Computed values

Hf3Co4Ge2Si2 [Immm]; PBEsol+DMFT at 600 K with a fixed double counting; magnetic ions' share of the states at the poorer edge of the gap by DMFT, taken as 0 if there is no gap or a wide band sets it: 0.00 %; mean lasting moment of the Co atoms by DMFT: 0.19 μB
ScTi2Co3 [P4/mmm]; PBEsol; calculated band gap: 0.00 eV
MnZr₅ [No. 65]; r2SCAN; shear modulus: 47 GPa; Young's modulus: 122 GPa
B₂MgO₄ [No. 82]; G0W0 with the Bethe-Salpeter equation (from r2SCAN) (remark: estimated for the indirect exciton, with the direct one at 9.81 eV); calculated optical gap by G0W0 and the Bethe-Salpeter equation: 9.51 eV